Computed values

[r2SCAN] Al2SiTe in C2/m, No. 12: mass per unit volume = 3.28 g/cc, energy relative to competing phases = 36 meV per atom, cohesive energy per atom = 3.73 eV per atom
[the study of a defect (r2SCAN+rVV10, against HSE06's band edges)] Tl2Hg5Te8 in I-4m2, Na on Hg's site: formation energy of the dopant with the Fermi level at midgap = 0.52 eV
[r2SCAN] CaPd4Ge2 in P42/mnm, No. 136, (201) slab: surface energy σ = 1.23 J m-2
[a search for surface states (r2SCAN)] Be2SnGeP4 in I-4 (remark: may differ on a face or cut of like energy): calculated energy depth to which empty surface states extend into the bandgap = 0.57 eV, calculated extension of filled surface states into the gap from the valence band edge = 0.00 eV, calculated total in-gap energy width of surface states = 0.57 eV
[a learned potential, on slabs that it relaxed and DFT didn't] TiGeTe4 in Cmc21, No. 36: area-weighted surface energy of the Wulff shape (MLIP-relaxed slabs, no DFT relaxation) = 0.37 J m-2, surface area share of the dominant form in the equilibrium morphology (slabs relaxed by ML potential, not DFT) = 39 %, equilibrium morphology flatness from MLFF-optimised slabs without DFT re-optimisation = 2.15, elongation of the Wulff construction from slabs optimized with a machine learning interatomic potential but not with DFT = 1.49, Wulff shape sphericity (MLIP-relaxed slabs, no DFT relaxation) = 0.80
[r2SCAN] Mg7HgCd16S24 in Pm, No. 6, (10-1) slab: surface energy σ = 0.47 J m-2
[r2SCAN] TaBe3 in R-3m, No. 166, (0001) slab (remark: on the TaBe2 side of (0001), with the saddle 0.33 eV below the gas): r2SCAN activation energy for H2 dissociation from the gas phase = 0 eV
[r2SCAN] SbAsSe3 in P21/c, No. 14: ΔEf = -0.20 eV per atom
[QSGW] ordered Mg0.2Zn0.8S in P3m1, No. 156: calculated band gap Eg = 4.48 eV
[DD-RSH-CAM with spin-orbit coupling] LaAsS in Pnma, No. 62: offset of the lowest direct gap above the band gap calculated with DD-RSH-CAM = 0.06 eV
[r2SCAN] LiTi16Nb8Ge16 in P4/m, No. 83, spin-unpolarized: ΔEf = -0.61 eV per atom
[HSE06] YAlO3 in Pnma: smallest HSE06 direct gap between the first and second conduction bands near the band edge (up to 5 eV) = 0.14 eV